At the hybrid DFT (HSE06) level, δ-GeS2 shows a calculated band gap of 3.4 eV. In the lab, GeS2 (phase not stated) shows a band gap of 3.4 eV.
According to hybrid DFT (HSE06), Mn5SnO8 (space group I-4m2) has a calculated band gap of 0.0 eV.